DFT (r2SCAN) gives the Sc-Zr-Rh-Zn compound ScZrRhZn [P4mm, no. 99] a real part of the relative permittivity at 633 nm of -1.7 and an imaginary dielectric function ε2(633 nm) of 22.

DFT (r2SCAN) gives the Fe-Co-In compound FeCo5In4 [P4/mmm, no. 123] a real part of the relative permittivity at 633 nm of 6.5 and an imaginary dielectric function ε2(633 nm) of 20.

DFT (r2SCAN) gives yttrium bismuth nitride (Y4BiN3) [P6_3/mmc, no. 194] a real part of the relative permittivity at 633 nm of -3.8 and an imaginary dielectric function ε2(633 nm) of 4.4.

r2SCAN+rVV10 gives silver selenide (AgSe) [Cmcm, no. 63] a real part of the relative permittivity at 633 nm of 4.5 and an imaginary dielectric function ε2(633 nm) of 3.2.